According to DFT (PBEsol), BaCuAg [Amm2] has a density of states within about 0.4 eV of the Fermi energy of 0.446 states/eV per atom, a maximum phonon frequency at Γ (simulation cell) of 155.8 cm^-1 and an E_mix (ref. BaAg2 and BaCu2, both P6/mmm) of 15.07 meV per atom. At the r2SCAN+SOC level, ordered Ba0.5Sr0.5Mg2InGa [Amm2] shows a density of states within about 0.4 eV of the Fermi energy of 0.485 states/eV per atom and an E_mix (ref. BaMg2InGa and SrMg2InGa, both I4mm) of 3.230 meV per atom. According to r2SCAN meta-GGA, SrCaRh3Mg [R3m] (remark: doubtful: the average over energy may be far from the value at the Fermi level itself, and can even change the other way) has a density of states within about 0.4 eV of the Fermi energy of 0.821 states/eV per atom. At the DFT (PBEsol) level, Ta4Ni7Ir [C2/m] shows a density of states within about 0.4 eV of the Fermi energy of 0.976 states/eV per atom, a Voigt–Reuss–Hill shear modulus of 84.33 GPa, a Young's modulus E in the Hill approximation of 226.7 GPa, a maximum phonon frequency at Γ (simulation cell) of 252.1 cm^-1, an E_mix (ref. TaIr2 and TaNi2, both Cmmm) of -16.02 meV per atom and a νH of 0.344. At the HSE06 hybrid DFT level, Ca2CoNi2 [C2/m] (remark: not the ground state) shows a density of states within about 0.4 eV of the Fermi energy of 0.391 states/eV per atom and a maximum site-projected spin moment of 2.038 μ_B. According to r2SCAN meta-GGA, TaSeS [P2/m] (on the lattice of PtSeS) has a density of states within about 0.4 eV of the Fermi energy of 0.602 states/eV per atom. At the r2SCAN meta-GGA level, MoFe2ScN [P4/mmm] shows a density of states within about 0.4 eV of the Fermi energy of 0.594 states/eV per atom and a maximum site-projected spin moment of 2.358 μ_B. At the DFT-LDA level, TaSiTe [P4/nmm] shows a density of states within about 0.4 eV of the Fermi energy of 0.451 states/eV per atom. According to optB86b-vdW, Hf2InN2 [P2/m] has a density of states within about 0.4 eV of the Fermi energy of 0.301 states/eV per atom. At the WC level, Ga3AlPBiAs2 [Pm] shows a density of states within about 0.4 eV of the Fermi energy of 0.036 states/eV per atom. According to r2SCAN+SOC, ordered W0.8Mo0.2 [P-1] has a density of states within about 0.4 eV of the Fermi energy of 0.441 states/eV per atom. At the optB88-vdW level, Ir6Zn3ZrAl2 [Immm] (+1.5% biaxial strain in the (100) plane) shows a density of states within about 0.4 eV of the Fermi energy of 0.248 states/eV per atom.